First-principles data

When a sheet of Pd2GeO6 in C2/m (1-layer slab) is calculated with r²SCAN+D3(BJ), the energy of formation is -0.80 eV per atom.